DFT results

Cd3PbS3Se (P3m1)
functional: PBEsol
energy of formation: -0.52 eV per atom